Simulation summary

- Ag₆BiO₈(CO₃) in Imm2, orthorhombic: r²SCAN+rVV10 volume per atom 12.9 Å3/atom